DFT results

[r2SCAN+rVV10 with HSE06 band edges] I41/a SrWO4(001) with a Pnma NaMgF3(101) overlayer, fit 2: VBM of NaMgF3 relative to SrWO4 = -1.29 eV, CBM of NaMgF3 relative to SrWO4 = 2.37 eV
[HSE06 with spin-orbit coupling where it matters] orthorhombic BiGaGe10O24 (Cmm2), carriers: electrons: CBM effective mass = 0.46 m_e
[HSE06 + SOC] In0.125Ga0.875As/In0.125Al0.875As0.6875P0.3125 heterostructure, pseudomorphic on In0.125Ga0.875As(001): CBM of In0.125Al0.875As0.6875P0.3125 relative to In0.125Ga0.875As = 0.268 eV, VBM of In0.125Ga0.875As relative to In0.125Al0.875As0.6875P0.3125 = 0.586 eV, calculated band gap of In0.125Ga0.875As = 1.05 eV, calculated band gap of In0.125Al0.875As0.6875P0.3125 = 1.90 eV
[r²SCAN] CoLa/SiO2 (remark: a learned potential made the glass): EWF = 2.90 eV, vacuum work function of the separated metal slab = 2.62 eV, work of separation with slabs frozen at the interface geometry = 2.03 J/m²
[r2SCAN+rVV10] Fm-3m Pt(111)/P213 PdGa(100), fit 3: work of separation per unit area = 3.42 J/m², minimum distance across the interface d_min = 2.40 Å, Φ(Pt) − Φ(PdGa) = 1.25 eV
[r2SCAN+rVV10] Fm-3m Al(111) on P6/mmm TaB2(0001), fit 4: work of separation per unit area = 4.03 J/m², minimum distance across the interface d_min = 2.63 Å, Φ(Al) − Φ(TaB2) = -0.877 eV
[HSE06 + SOC] Al0.0625Ga0.9375N/Al0.625Ga0.375N heterostructure, pseudomorphic on AlN(0001) (remark: this method failed a lab check: barrier for holes): VBM of Al0.0625Ga0.9375N relative to Al0.625Ga0.375N = 0.540 eV
[r2SCAN+rVV10 with HSE06 band edges] I23 Bi12GeO20(110) with a F-43m BeSe(110) overlayer: VBM of BeSe relative to Bi12GeO20 = 1.73 eV, CBM of BeSe relative to Bi12GeO20 = 1.70 eV
[r2SCAN+rVV10] R-3c Ni3C(01-12)/P42/mnm GeO2(110), fit 2 (remark: this method failed a lab check: work of separation): work of separation per unit area = 1.69 J/m²
[r2SCAN+rVV10] Fm-3m Al(100)/I41/amd HfSiO4(101), fit 3 (remark: this method failed a lab check: work of separation): work of separation per unit area = 1.25 J/m²
[r²SCAN] TaRe2Al (Fm-3m): formation energy = -0.29 eV atom⁻¹
[r2SCAN+rVV10] Fm-3m Co2FeAl(100)/P63mc BeO(10-10): minimum distance across the interface d_min = 2.04 Å, interface dipole barrier = 0.469 eV
[r2SCAN+rVV10 with HSE06 band edges] Fm-3m Xe(110) on F-43m ZnTe(110): VBM of Xe relative to ZnTe = -2.99 eV, CBM of Xe relative to ZnTe = 1.95 eV
[r2SCAN+rVV10 with HSE06 band edges] P63/mmc Ti2AlN(10-10)/F-43m BAs(110) interface (remark: this method failed a lab check: a barrier's change between two metals on one substrate): electron Schottky barrier = 1.14 eV, hole Schottky barrier = 0.611 eV
[r2SCAN+rVV10] Fm-3m NaBr(100)/F-43m ZnSe(110): work of separation per unit area = 0.186 J/m², minimum distance across the interface d_min = 2.73 Å, interface dipole barrier = -0.709 eV
[r²SCAN] Lu2Hf4Ga3N3 (Cmcm), (110) surface: work function = 3.09 eV